Relaxed structures from a DFT study of B at the coincidence interface of Rh(111) with O-terminated α-quartz SiO2(0001)

They can include metastable forms and reference structures, such as a clean host or a free molecule. Learned potentials proposed many of the starting structures, and made any amorphous part.

A periodic cell (BO48Rh92Si20), relaxed in r2SCAN with the first 25 atoms held:
161
Lattice="9.4058 2.3273 0 -6.7184 6.982 0 1.2485 0.1723 25.9086" pbc="T T T"
Si 6.759 2.801 22.11
Si -1.368 5.138 22.058
Si 3.538 5.823 22.062
Si 2.086 1.313 22.208
O 3.373 4.377 22.746
O -1.417 3.805 22.944
O 6.399 4.162 22.872
O -1.533 6.417 23.088
O -4.511 6.906 23.083
O 6.554 1.607 23.213
O 1.36 2.375 23.244
O 3.611 6.901 23.314
Rh -2.983 6.443 24.559
Rh 3.714 4.147 24.734
Rh -0.254 1.803 24.829
Rh 5.121 1.808 24.815
Rh 1.062 4.144 24.845
Rh 6.403 4.155 24.824
Rh -0.327 6.392 24.82
Rh 5.032 6.444 24.834
Rh 1.053 8.769 24.837
Rh 3.719 8.832 24.817
Rh 2.431 1.874 24.937
Rh -1.655 4.065 24.865
Rh 2.333 6.461 24.858
Rh 2.519 0.872 1.035
Rh 3.836 3.204 1.029
Rh 6.53 3.215 1.031
Rh -2.912 5.526 1.043
Rh -0.207 5.52 1.024
Rh 5.152 5.53 1.039
Rh 1.164 7.87 1.039
Rh -0.182 0.857 1.099
Rh -1.55 3.205 1.097
Rh 1.168 3.212 1.101
Rh 2.49 5.524 1.104
Rh -1.534 7.84 1.108
Rh 3.856 7.861 1.05
Rh 2.509 2.41 3.238
Rh 7.879 2.406 3.232
Rh -4.215 4.75 3.222
Rh 3.852 4.735 3.241
Rh 6.544 4.733 3.248
Rh -5.554 7.064 3.243
Rh -0.186 7.059 3.239
Rh -0.179 2.413 3.254
Rh 5.199 2.406 3.261
Rh -1.533 4.734 3.261
Rh 1.162 4.748 3.251
Rh -2.861 7.064 3.265
Rh 2.505 7.063 3.273
Rh 1.176 1.636 5.438
Rh 3.86 1.637 5.447
Rh 6.546 1.644 5.441
Rh -2.863 3.966 5.433
Rh -0.177 3.97 5.433
Rh 2.517 3.965 5.432
Rh 5.204 3.968 5.43
Rh 7.895 3.964 5.44
Rh -4.205 6.291 5.441
Rh -1.517 6.291 5.442
Rh 1.177 6.304 5.438
Rh 3.86 6.296 5.437
Rh 2.52 8.623 5.447
Rh -0.161 0.87 7.64
Rh 2.517 0.857 7.624
Rh -1.494 3.191 7.64
Rh 1.172 3.206 7.614
Rh 3.865 3.196 7.631
Rh 6.562 3.195 7.634
Rh -2.839 5.517 7.638
Rh -0.153 5.539 7.607
Rh 2.524 5.528 7.644
Rh 5.225 5.536 7.589
Rh -1.502 7.854 7.647
Rh 1.19 7.857 7.631
Rh 3.863 7.85 7.659
Rh -0.141 2.415 9.82
Rh 2.547 2.383 9.778
Rh 5.23 2.445 9.797
Rh -1.493 4.721 9.83
Rh 6.594 4.741 9.794
Rh 1.183 4.773 9.793
Rh 3.908 4.775 9.75
Rh -2.85 7.062 9.796
Rh -0.154 7.079 9.796
Rh 5.226 7.078 9.799
Rh 7.924 2.41 9.858
Rh -5.519 7.052 9.862
Rh 2.541 7.061 9.903
Rh 2.568 3.973 11.847
Rh 1.24 1.673 11.938
Rh 3.883 1.672 11.922
Rh 6.551 1.687 11.944
Rh -2.817 3.972 11.933
Rh 5.242 3.982 11.907
Rh -1.506 6.27 11.893
Rh -0.111 3.994 11.975
Rh 7.948 4.001 12.019
Rh 3.896 6.304 11.995
Rh 1.143 6.36 12.031
Rh 2.559 8.645 12.023
Rh -4.178 6.314 12.068
O 5.45 5.844 13.632
O 4.783 1.483 13.785
B 2.314 3.797 13.805
O 8.19 4.167 13.98
O 2.709 8.76 13.972
O 1.095 4.249 14.244
O -3.815 6.111 14.227
O 0.245 6.76 14.185
Rh -1.808 6.541 14.326
O 3.305 3.534 14.684
Si 9.047 3.092 14.831
Si 5.726 6.908 14.821
Si 4.338 2.372 15.098
Si 1.01 5.67 15.082
O 0.993 1.494 15.425
O -2.072 4.707 15.354
O 2.485 6.168 15.449
O 5.647 3.04 15.721
O 3.57 1.391 16.125
O 8.216 2.592 16.148
O 4.945 6.449 16.149
O 0.269 5.21 16.435
Si 2.025 1.337 16.654
Si 3.476 6.063 16.715
Si 6.757 2.549 16.8
Si -1.223 4.748 16.797
O -0.373 8.041 17.26
O -1.284 3.269 17.389
O 3.409 4.599 17.381
O -4.901 6.896 17.36
O 1.846 2.517 17.744
O -1.73 5.868 17.846
O 3.043 7.112 17.853
O 6.66 3.53 18.073
Si 2.545 3.772 18.48
Si -1.013 7.196 18.484
Si 3.695 8.433 18.503
Si 7.293 4.906 18.602
O 6.113 5.913 19.005
O 9.21 2.328 19.112
O 1.372 4.645 19.145
O -2.194 7.98 19.245
O 0.198 6.907 19.512
O 3.552 3.358 19.662
O 4.721 8.046 19.674
O -1.116 2.321 19.849
Si 5.683 6.885 20.219
Si 1.038 5.754 20.269
Si 4.354 2.156 20.366
Si 9.087 3.335 20.369
O 5.821 2.629 20.811
O 1.17 1.327 20.876
O -2.438 5.27 20.867
O 2.383 6.273 20.999
O 4.938 5.972 21.292
O 0.11 5.149 21.42
O 8.29 2.675 21.598
O 3.572 1.636 21.676

A periodic cell (BO48Rh91Si20), relaxed in r2SCAN with the first 25 atoms held:
160
Lattice="9.4058 2.3273 0 -6.7184 6.982 0 1.2485 0.1723 25.9086" pbc="T T T"
Si 6.759 2.801 22.11
Si -1.368 5.138 22.058
Si 3.538 5.823 22.062
Si 2.086 1.313 22.208
O 3.373 4.377 22.746
O -1.417 3.805 22.944
O 6.399 4.162 22.872
O -1.533 6.417 23.088
O -4.511 6.906 23.083
O 6.554 1.607 23.213
O 1.36 2.375 23.244
O 3.611 6.901 23.314
Rh -2.983 6.443 24.559
Rh 3.714 4.147 24.734
Rh -0.254 1.803 24.829
Rh 5.121 1.808 24.815
Rh 1.062 4.144 24.845
Rh 6.403 4.155 24.824
Rh -0.327 6.392 24.82
Rh 5.032 6.444 24.834
Rh 1.053 8.769 24.837
Rh 3.719 8.832 24.817
Rh 2.431 1.874 24.937
Rh -1.655 4.065 24.865
Rh 2.333 6.461 24.858
Rh 2.512 0.869 1.043
Rh 3.831 3.202 1.032
Rh 6.526 3.212 1.037
Rh -2.916 5.523 1.048
Rh -0.214 5.516 1.03
Rh 5.147 5.527 1.046
Rh 1.16 7.865 1.047
Rh -0.188 0.853 1.102
Rh -1.556 3.199 1.103
Rh 1.16 3.205 1.111
Rh 2.483 5.517 1.111
Rh -1.54 7.837 1.113
Rh 3.848 7.856 1.058
Rh 2.499 2.404 3.25
Rh 7.867 2.396 3.241
Rh -4.228 4.744 3.234
Rh -0.191 2.403 3.268
Rh 5.19 2.399 3.269
Rh -1.549 4.725 3.271
Rh 1.147 4.737 3.271
Rh 3.838 4.726 3.25
Rh 6.529 4.725 3.268
Rh -0.197 7.049 3.251
Rh -5.564 7.057 3.254
Rh -2.87 7.058 3.276
Rh 2.493 7.052 3.287
Rh -2.879 3.95 5.449
Rh 5.184 3.954 5.449
Rh 1.157 1.624 5.463
Rh 3.837 1.625 5.463
Rh 6.529 1.631 5.457
Rh 2.5 3.948 5.454
Rh -0.189 3.956 5.459
Rh 7.877 3.952 5.455
Rh -4.22 6.281 5.456
Rh -1.532 6.28 5.455
Rh 1.165 6.285 5.459
Rh 3.844 6.281 5.46
Rh 2.504 8.612 5.456
Rh -0.184 0.861 7.638
Rh 3.838 3.189 7.641
Rh -2.863 5.495 7.637
Rh -0.171 5.516 7.636
Rh 5.192 5.512 7.634
Rh 1.165 7.836 7.646
Rh 2.505 0.851 7.671
Rh -1.522 3.185 7.666
Rh 1.156 3.183 7.662
Rh 6.535 3.182 7.661
Rh 2.507 5.5 7.67
Rh -1.53 7.833 7.655
Rh 3.849 7.833 7.669
Rh 5.172 2.412 9.794
Rh 7.904 2.409 9.829
Rh 1.168 4.737 9.842
Rh 6.508 4.7 9.843
Rh -5.539 7.049 9.839
Rh -0.181 7.067 9.792
Rh 5.207 7.062 9.814
Rh -0.197 2.395 9.854
Rh 2.466 2.401 9.869
Rh -1.516 4.708 9.853
Rh 3.825 4.721 9.869
Rh -2.88 7.07 9.851
Rh 2.544 7.07 9.889
Rh 3.845 1.614 11.945
Rh -2.84 3.96 11.945
Rh 1.188 6.339 11.934
Rh 1.145 1.55 12.034
Rh 6.54 1.616 11.982
Rh 5.205 3.888 12.002
Rh -0.169 3.997 12.028
Rh 2.439 3.999 12.048
Rh 7.841 4 12.018
Rh -1.535 6.28 11.957
Rh 3.907 6.303 12.04
Rh 2.506 8.615 12.009
Rh -4.151 6.281 12.083
O 4.077 2.874 13.589
O 5.452 5.898 13.611
O 9.785 2.632 13.669
B -0.393 7.484 13.728
O 1.177 4.092 13.76
O 7.928 4.441 13.971
O 0.675 6.654 14.028
O -3.996 6.114 14.076
O -1.318 7.756 14.665
Si 8.924 3.475 14.785
Si -3.615 4.712 14.774
Si 1.223 5.308 14.828
Si 4.516 2.129 14.964
O -2.082 4.822 15.315
O 2.704 5.734 15.268
O 0.64 1.902 15.672
O 3.259 1.659 15.814
O 8.083 2.514 15.799
O 5.496 3.098 15.794
O 0.359 5.068 16.146
O 5 6.53 16.102
Si 1.882 1.546 16.633
Si -1.161 4.817 16.642
Si 3.561 6.031 16.614
Si 6.747 2.602 16.709
O -4.983 7.046 17.242
O -0.285 8.124 17.291
O -1.186 3.379 17.355
O 3.55 4.674 17.483
O 2.976 7.204 17.566
O 1.918 2.605 17.841
O -1.541 5.928 17.76
O 6.849 3.597 17.955
Si 3.681 8.445 18.334
Si 2.617 3.871 18.535
Si 7.43 4.967 18.541
Si -0.956 7.264 18.472
O 6.213 5.885 19.019
O 9.223 2.267 19.091
O 1.429 4.783 19.117
O 4.529 1.047 19.196
O 4.749 7.97 19.443
O 0.19 6.998 19.582
O -0.994 2.322 19.789
O 3.554 3.417 19.76
Si 5.692 6.885 20.16
Si 9.113 3.296 20.331
Si 1.03 5.817 20.284
Si 4.353 2.162 20.367
O 5.823 2.621 20.815
O 1.193 1.256 20.872
O -2.482 5.296 20.897
O 2.349 6.317 21.066
O 4.9 6.006 21.237
O 0.091 5.133 21.387
O 8.283 2.693 21.573
O 3.578 1.621 21.679

A periodic cell (O48Rh92Si20), relaxed in r2SCAN with the first 25 atoms held:
160
Lattice="9.4058 2.3273 0 -6.7184 6.982 0 1.2485 0.1723 25.9086" pbc="T T T"
Si 6.759 2.801 22.11
Si -1.368 5.138 22.058
Si 3.538 5.823 22.062
Si 2.086 1.313 22.208
O 3.373 4.377 22.746
O -1.417 3.805 22.944
O 6.399 4.162 22.872
O -1.533 6.417 23.088
O -4.511 6.906 23.083
O 6.554 1.607 23.213
O 1.36 2.375 23.244
O 3.611 6.901 23.314
Rh -2.983 6.443 24.559
Rh 3.714 4.147 24.734
Rh -0.254 1.803 24.829
Rh 5.121 1.808 24.815
Rh 1.062 4.144 24.845
Rh 6.403 4.155 24.824
Rh -0.327 6.392 24.82
Rh 5.032 6.444 24.834
Rh 1.053 8.769 24.837
Rh 3.719 8.832 24.817
Rh 2.431 1.874 24.937
Rh -1.655 4.065 24.865
Rh 2.333 6.461 24.858
Rh 2.52 0.872 1.042
Rh 3.837 3.204 1.032
Rh 6.533 3.215 1.038
Rh -2.908 5.524 1.049
Rh -0.206 5.518 1.03
Rh 5.153 5.529 1.046
Rh 1.167 7.868 1.046
Rh -0.18 0.855 1.103
Rh -1.547 3.202 1.101
Rh 1.17 3.208 1.11
Rh 2.491 5.521 1.11
Rh -1.531 7.84 1.113
Rh 3.857 7.86 1.056
Rh 7.883 2.402 3.244
Rh -4.212 4.75 3.233
Rh 3.856 4.733 3.249
Rh -0.174 2.408 3.266
Rh 2.517 2.408 3.25
Rh 5.207 2.406 3.267
Rh -1.532 4.731 3.27
Rh 1.164 4.745 3.269
Rh 6.545 4.733 3.266
Rh -5.547 7.062 3.253
Rh -2.852 7.062 3.276
Rh -0.181 7.056 3.251
Rh 2.509 7.059 3.285
Rh -2.855 3.96 5.447
Rh 2.524 3.96 5.449
Rh 5.207 3.963 5.448
Rh 1.184 1.637 5.457
Rh 3.862 1.634 5.461
Rh 6.553 1.638 5.457
Rh -0.162 3.965 5.455
Rh 7.902 3.96 5.454
Rh -4.197 6.29 5.459
Rh -1.507 6.288 5.457
Rh 1.189 6.294 5.46
Rh 3.868 6.29 5.458
Rh 2.528 8.62 5.457
Rh -0.149 0.872 7.635
Rh -1.487 3.192 7.649
Rh 3.876 3.196 7.64
Rh -2.83 5.507 7.639
Rh -0.141 5.527 7.639
Rh 5.224 5.523 7.63
Rh 1.198 7.847 7.645
Rh 2.538 0.861 7.666
Rh 1.192 3.194 7.66
Rh 6.568 3.191 7.659
Rh 2.536 5.508 7.674
Rh -1.5 7.846 7.652
Rh 3.881 7.845 7.671
Rh -0.152 2.416 9.838
Rh 5.22 2.421 9.806
Rh 7.938 2.42 9.835
Rh 6.548 4.726 9.824
Rh -5.497 7.068 9.837
Rh -0.118 7.067 9.798
Rh 5.248 7.079 9.807
Rh 2.516 2.404 9.86
Rh -1.47 4.726 9.859
Rh 1.217 4.745 9.864
Rh 3.859 4.733 9.858
Rh -2.833 7.068 9.868
Rh 2.59 7.087 9.886
Rh 3.897 1.609 11.95
Rh 6.591 1.684 11.937
Rh -2.799 3.986 11.945
Rh 1.19 1.576 12.028
Rh 5.267 3.932 11.978
Rh -0.132 4.011 12.027
Rh 7.887 4.03 11.976
Rh -1.495 6.286 11.958
Rh 3.966 6.321 12.017
Rh 1.256 6.355 11.988
Rh 2.577 8.655 11.999
Rh 2.495 3.993 12.079
Rh -4.109 6.289 12.121
O 4.02 3.021 13.505
O 5.465 5.853 13.59
O 0.405 0.408 13.677
O 1.191 3.97 13.784
O 7.911 4.517 13.915
Rh -0.317 7.246 13.941
O 1.541 6.628 13.986
O -4.121 6.028 14.11
Si 8.808 3.471 14.743
Si -3.631 4.649 14.782
Si 1.447 5.189 14.816
O -1.896 7.773 14.786
Si 4.249 2.289 14.959
O -2.101 4.799 15.309
O 7.822 2.404 15.502
O 2.86 5.152 15.552
O 2.838 2.067 15.654
O 5.29 3.17 15.826
O 0.294 1.843 15.898
O 0.296 5.396 15.927
O 5.059 6.4 16.123
Si 6.647 2.698 16.588
Si -1.138 4.998 16.585
Si 1.689 1.655 16.683
Si 3.68 5.874 16.749
O -4.961 7.123 17.249
O -0.309 8.318 17.38
O -0.971 3.672 17.465
O 3.03 7.191 17.455
O 7.05 3.826 17.629
O -1.584 6.131 17.652
O 1.855 2.692 17.905
O 3.746 4.698 17.851
Si 3.714 8.424 18.272
Si 7.583 5.077 18.462
Si -0.997 7.386 18.487
Si 2.595 3.899 18.668
O 6.316 5.87 19.026
O 9.245 2.187 19.079
O 1.414 4.902 19.089
O 4.468 1.125 19.22
O 4.793 7.918 19.354
O 0.125 7.055 19.608
O -0.903 2.278 19.702
O 3.358 3.381 19.977
Si 5.714 6.858 20.135
Si 9.14 3.248 20.294
Si 1.004 5.887 20.293
Si 4.311 2.178 20.446
O 5.795 2.658 20.823
O 1.216 1.206 20.862
O -2.5 5.297 20.913
O 2.325 6.35 21.097
O 4.876 5.99 21.19
O 0.081 5.143 21.371
O 8.269 2.694 21.533
O 3.612 1.575 21.766

A slab (BO48Rh91Si20, net moment 1.7 μB), relaxed in r2SCAN with the first 25 atoms held:
160
Lattice="9.4058 2.3273 0 -6.7184 6.982 0 0 0 39.36" pbc="T T F"
Si 6.759 2.801 15.211
Si -1.368 5.138 15.159
Si 3.538 5.823 15.162
Si 2.086 1.313 15.308
O 3.373 4.377 15.846
O -1.417 3.805 16.044
O 6.399 4.162 15.973
O -1.533 6.417 16.189
O -4.511 6.906 16.183
O 1.36 2.375 16.344
O -0.164 8.589 16.314
O 3.611 6.901 16.414
Rh -2.983 6.443 17.659
Rh 3.714 4.147 17.835
Rh -0.254 1.803 17.93
Rh 5.121 1.808 17.916
Rh 1.062 4.144 17.946
Rh 6.403 4.155 17.924
Rh -0.327 6.392 17.92
Rh 5.032 6.444 17.935
Rh -5.687 6.505 17.917
Rh 1.053 8.769 17.938
Rh 2.431 1.874 18.037
Rh -1.655 4.065 17.965
Rh 2.333 6.461 17.959
O -1.006 1.524 6.529
O 3.759 2.568 6.526
O -4.147 4.894 6.542
O 0.382 6.106 6.501
O 3.2 3.742 7.472
O -4.702 6.043 7.52
O -0.065 7.268 7.523
O -1.516 2.646 7.563
Si 0.859 6.035 8.045
Si -0.589 1.416 8.089
Si 4.127 2.562 8.102
Si -3.802 4.829 8.121
O 2.368 6.278 8.495
O 0.898 1.688 8.589
O 5.587 2.908 8.637
O -2.352 5.137 8.698
O 3.458 1.513 9.127
O 8.158 2.644 9.07
O 0.23 5.002 9.108
O 4.898 6.104 9.119
Si 1.971 1.365 9.746
Si 3.395 5.96 9.694
Si 6.692 2.546 9.75
Si -1.22 4.815 9.793
O 3.217 4.478 10.318
O -4.933 6.852 10.322
O -0.266 8.048 10.336
O -1.295 3.299 10.354
O 3.128 7.011 10.896
O 1.785 2.401 10.979
O 6.606 3.581 10.989
O -1.406 5.824 11.044
Si -5.677 6.044 11.514
Si -2.099 2.582 11.57
Si 2.478 3.738 11.562
Si -0.884 7.246 11.6
O -3.246 3.578 12.082
O 1.356 4.687 12.22
O 2.532 9.23 12.166
O -2.124 8.012 12.299
O 3.553 3.384 12.712
O -4.618 5.717 12.676
O 0.299 7.037 12.682
O -1.089 2.248 12.794
Si -3.704 4.546 13.284
Si -0.313 0.959 13.398
Si 4.352 2.177 13.426
Si 1.046 5.784 13.369
O 5.796 2.666 13.923
O 1.147 1.297 13.987
O -2.452 5.268 13.986
O 2.384 6.271 14.119
O 4.922 5.985 14.36
O 0.097 5.159 14.497
O 8.267 2.674 14.642
O 3.553 1.639 14.726
Rh 5.074 3.373 20.046
Rh 7.77 3.383 20.048
Rh 1.029 5.691 20.044
Rh 1.055 1.028 20.12
Rh 3.757 1.04 20.054
Rh -3.015 3.374 20.058
Rh -0.313 3.373 20.117
Rh 2.403 3.379 20.122
Rh -4.315 5.701 20.072
Rh -1.673 5.695 20.06
Rh 3.726 5.69 20.123
Rh -0.296 8.009 20.127
Rh 2.403 8.038 20.059
Rh -1.64 2.572 22.278
Rh 1.045 2.577 22.291
Rh 3.737 2.572 22.26
Rh 6.424 2.575 22.285
Rh 9.104 2.571 22.259
Rh -2.989 4.916 22.253
Rh -0.309 4.899 22.291
Rh 2.386 4.909 22.283
Rh 5.077 4.901 22.267
Rh -4.328 7.228 22.27
Rh -1.63 7.231 22.294
Rh 1.041 7.224 22.275
Rh 3.731 7.227 22.298
Rh -0.299 1.8 24.479
Rh 2.396 1.797 24.476
Rh 5.075 1.798 24.479
Rh -1.652 4.13 24.471
Rh 1.044 4.13 24.479
Rh 3.734 4.122 24.466
Rh 6.417 4.13 24.47
Rh -5.673 6.453 24.475
Rh -2.987 6.453 24.472
Rh -0.3 6.453 24.485
Rh 2.39 6.457 24.476
Rh 5.075 6.453 24.474
Rh 1.042 8.782 24.474
Rh 1.04 1.031 26.671
Rh 3.73 1.025 26.678
Rh -2.986 3.348 26.666
Rh -0.298 3.35 26.683
Rh 2.381 3.362 26.671
Rh 5.071 3.352 26.674
Rh 7.764 3.354 26.675
Rh -4.331 5.677 26.681
Rh -1.638 5.678 26.683
Rh 1.045 5.686 26.677
Rh 3.733 5.68 26.689
Rh -0.296 8.012 26.695
Rh 2.396 8.013 26.671
Rh -1.647 2.581 28.859
Rh 1.05 2.578 28.859
Rh 3.729 2.57 28.853
Rh 6.415 2.573 28.86
Rh 9.105 2.577 28.854
Rh -2.979 4.906 28.852
Rh -0.305 4.912 28.859
Rh 2.385 4.909 28.856
Rh 5.077 4.899 28.857
Rh -4.322 7.235 28.853
Rh -1.645 7.233 28.872
Rh 1.041 7.238 28.857
Rh 3.737 7.235 28.861
Rh -0.299 1.801 31.009
Rh 2.355 1.812 31.005
Rh -1.64 4.099 31.008
Rh 1.05 4.117 31.016
Rh 3.716 4.139 31.017
Rh 6.427 4.142 31.019
Rh 5.07 6.438 31.017
Rh -5.691 6.456 31.016
Rh 2.404 6.464 31.017
Rh 1.068 8.806 31.006
Rh 5.069 1.901 31.067
Rh -3.072 6.403 31.066
Rh -0.212 6.411 31.07
B -1.647 7.231 32.124

A slab (BO48Rh91Si20, net moment 1.5 μB), relaxed in r2SCAN with the first 25 atoms held:
160
Lattice="9.4058 2.3273 0 -6.7184 6.982 0 0 0 39.36" pbc="T T F"
Si 6.759 2.801 15.211
Si -1.368 5.138 15.159
Si 3.538 5.823 15.162
Si 2.086 1.313 15.308
O 3.373 4.377 15.846
O -1.417 3.805 16.044
O 6.399 4.162 15.973
O -1.533 6.417 16.189
O -4.511 6.906 16.183
O 1.36 2.375 16.344
O -0.164 8.589 16.314
O 3.611 6.901 16.414
Rh -2.983 6.443 17.659
Rh 3.714 4.147 17.835
Rh -0.254 1.803 17.93
Rh 5.121 1.808 17.916
Rh 1.062 4.144 17.946
Rh 6.403 4.155 17.924
Rh -0.327 6.392 17.92
Rh 5.032 6.444 17.935
Rh -5.687 6.505 17.917
Rh 1.053 8.769 17.938
Rh 2.431 1.874 18.037
Rh -1.655 4.065 17.965
Rh 2.333 6.461 17.959
O -1.007 1.522 6.526
O 3.759 2.568 6.523
O -4.148 4.897 6.543
O 0.381 6.108 6.501
O 3.197 3.74 7.471
O -4.701 6.046 7.522
O -0.064 7.27 7.524
O -1.518 2.644 7.56
Si 0.859 6.036 8.044
Si -0.591 1.414 8.087
Si 4.125 2.561 8.1
Si -3.801 4.83 8.122
O 2.369 6.277 8.492
O 0.895 1.686 8.588
O 5.583 2.908 8.637
O -2.35 5.137 8.697
O 3.455 1.51 9.123
O 8.155 2.641 9.066
O 0.23 5.003 9.107
O 4.898 6.105 9.119
Si 1.969 1.363 9.744
Si 6.69 2.545 9.749
Si 3.395 5.96 9.693
Si -1.219 4.814 9.792
O 3.217 4.478 10.316
O -4.936 6.85 10.32
O -0.269 8.047 10.335
O -1.295 3.298 10.352
O 3.126 7.01 10.895
O 1.786 2.401 10.976
O 6.607 3.58 10.987
O -1.406 5.822 11.044
Si -5.678 6.042 11.512
Si -2.098 2.58 11.569
Si 2.478 3.737 11.561
Si -0.884 7.244 11.599
O -3.244 3.577 12.082
O 1.358 4.685 12.221
O 2.532 9.228 12.167
O -2.123 8.009 12.301
O 3.555 3.382 12.709
O -4.617 5.714 12.673
O 0.301 7.035 12.679
O -1.087 2.246 12.792
Si -3.703 4.544 13.283
Si -0.313 0.958 13.398
Si 4.353 2.175 13.425
Si 1.046 5.783 13.368
O 5.796 2.666 13.923
O 1.147 1.296 13.987
O -2.453 5.268 13.986
O 2.384 6.271 14.119
O 4.922 5.984 14.36
O 0.097 5.159 14.496
O 8.267 2.674 14.642
O 3.553 1.639 14.727
Rh 5.076 3.374 20.044
Rh 7.771 3.383 20.047
Rh 1.029 5.691 20.043
Rh 1.055 1.026 20.12
Rh 3.757 1.041 20.055
Rh -3.013 3.374 20.058
Rh -0.313 3.374 20.118
Rh 2.404 3.379 20.123
Rh -4.315 5.702 20.071
Rh -1.673 5.696 20.059
Rh 3.727 5.69 20.123
Rh -0.296 8.009 20.129
Rh 2.404 8.037 20.058
Rh -1.639 2.572 22.276
Rh 1.048 2.578 22.289
Rh 3.738 2.573 22.262
Rh 6.425 2.575 22.285
Rh 9.105 2.572 22.261
Rh -2.987 4.916 22.251
Rh -0.306 4.899 22.291
Rh 2.388 4.91 22.284
Rh 5.077 4.9 22.266
Rh -4.327 7.229 22.269
Rh -1.628 7.23 22.294
Rh 1.043 7.224 22.276
Rh 3.732 7.229 22.297
Rh -0.301 1.802 24.475
Rh 2.395 1.794 24.479
Rh 5.079 1.798 24.48
Rh -1.651 4.131 24.472
Rh 1.046 4.134 24.48
Rh 3.74 4.122 24.467
Rh 6.419 4.129 24.466
Rh -5.674 6.451 24.474
Rh -2.986 6.452 24.469
Rh -0.298 6.456 24.485
Rh 2.392 6.458 24.475
Rh 5.078 6.453 24.473
Rh 1.044 8.784 24.477
Rh 1.059 1.034 26.658
Rh 3.739 1.026 26.678
Rh -0.301 3.341 26.669
Rh 7.763 3.348 26.68
Rh -2.984 3.355 26.671
Rh 2.38 3.367 26.659
Rh 5.074 3.354 26.677
Rh -4.329 5.68 26.681
Rh -1.635 5.68 26.683
Rh 1.044 5.687 26.68
Rh 3.733 5.683 26.687
Rh -0.297 8.01 26.704
Rh 2.392 8.012 26.679
Rh 1.049 2.579 28.85
Rh 3.728 2.58 28.837
Rh 9.114 2.586 28.835
Rh -0.295 4.9 28.843
Rh -1.645 2.574 28.857
Rh 6.42 2.574 28.875
Rh -2.979 4.908 28.852
Rh 2.387 4.91 28.857
Rh 5.081 4.899 28.856
Rh -4.321 7.235 28.856
Rh -1.635 7.234 28.874
Rh 1.044 7.239 28.874
Rh 3.73 7.238 28.86
Rh -0.296 1.811 31.002
Rh 2.381 1.799 31.003
Rh -1.644 4.129 31.005
Rh 1.055 4.128 31.004
Rh 3.732 4.13 31.005
Rh 6.417 4.162 31.02
Rh -3.007 6.439 31.016
Rh 2.418 6.447 31.019
Rh -5.671 6.457 31.004
Rh 5.076 6.457 31.006
Rh 5.007 1.837 31.108
Rh -0.293 6.376 31.116
Rh 1.114 8.829 31.112
B -0.296 8.012 32.203
